TiSSe, two-dimensional crystal, ε_biax = -1.2% in plane by BLYP (remark: doubtful) => workfunction 5.1 eV
rock-salt ZrN (Fm-3m) by AM05 => electronic density of states near the Fermi level (within about 0.2 eV) 0.329 states/eV per atom, average Fermi velocity 10.27 10⁵ m/s
hexagonal silicon dioxide (P6222), (11-20) in-plane biaxial strain of +1% by GGA-PBE (remark: doubtful) => hole effective mass (harmonic mean over directions) 2.936 m_e
HfSi3C4 (P3m1) by GGA-PBEsol => average electron effective mass 0.42 m_e